DFT results

According to r²SCAN, a neutral vacancy on the Mg sublattice (VMg) in C15b Ni4PrMg (24-atom simulation cell, with respect to the elemental phases) (remark: doubtful: it includes the strain energy of another functional's geometry) has an E_f of 0.24 eV.

According to r2SCAN+rVV10+SOC, a neutral vacancy on the Ge sublattice (VGe) (next to 1 S and 5 Te) in Ge6SSeTe4 [P1, #1] (24-atom simulation cell, with respect to the elemental phases) (remark: doubtful: it includes the strain energy of another functional's geometry) has an E_f of 0.52 eV.

According to GGA-PBEsol, a neutral vacancy on the Ge sublattice (VGe) (site 3 of 5) in Al4Ba7Ge9 [Fmm2, #42] (40-atom simulation cell, with respect to the elemental phases) has an E_f of 1.71 eV.

At the r2SCAN+D3(BJ) level, a neutral vacancy on the Cu sublattice (VCu) (site 1 of 2) in Cu6Mg6Ca [C2/m, #12] (26-atom simulation cell, with respect to the elemental phases) (remark: doubtful: it includes the strain energy of another functional's geometry) shows an E_f of 1.15 eV.

At the MACE-MPA-0 (machine-learned potential) level, a neutral Sc-on-In antisite (ScIn) (site 2 of 2) in In3NiSc4 [P4/mmm, #123] (32-atom simulation cell, with respect to the elemental phases) shows an E_f of 0.78 eV.

According to SevenNet-0 (machine-learned potential), a neutral Cd vacancy in CdInGaO4 [Cm] (28-atom cell, from the pure elements) has an E_f of 4.48 eV.

According to r2SCAN+SOC, a neutral vacancy on the Se sublattice (VSe) in Y4SiSeS2 [P2/m, #10] (32-atom simulation cell, with respect to the elemental phases) (remark: doubtful: it includes the strain energy of another functional's geometry) has an E_f of 4.55 eV.

According to r2SCAN+D3(BJ), a neutral Pd vacancy (site 3 of 3) in Pd5Ag [P4/mmm] (54-atom cell, Pd-rich) (remark: doubtful: it includes the strain energy of another functional's geometry) has an E_f of 1.60 eV.

According to SCAN, a neutral C-on-Ge antisite (site 1 of 2) in SnSi4C3Ge2 [P3m1] (30-atom cell, from the pure elements) (remark: doubtful: it includes the strain energy of another functional's geometry) has an E_f of -1.16 eV.

At the r2SCAN+rVV10 level, a neutral Se-on-Te antisite (SeTe) in WTaSe3Te [Imm2, #44] (24-atom simulation cell, with respect to the elemental phases) shows an E_f of -0.73 eV.

At the HSE level, a neutral Ga-on-In antisite (GaIn) (site 1 of 2) in Al3Ga3In2Sb8 [P1, #1] (32-atom simulation cell, with respect to the elemental phases) shows an E_f of -0.07 eV.

According to mBEEF, a neutral In-on-Bi antisite in In2SbBi [I-42d] (32-atom cell, from the pure elements) (remark: doubtful: it includes the strain energy of another functional's geometry) has an E_f of 0.69 eV.